DFT results

* stannite copper cobalt tin sulfide: r2SCAN0 m_spin(Co) 2.58 Bohr magnetons
* cubic vanadium nitride: GGA-PBEsol ΔHf -1.18 eV per atom; vs measured: formation enthalpy -217.2 kJ/mol, or -1.126 eV/atom (298 K)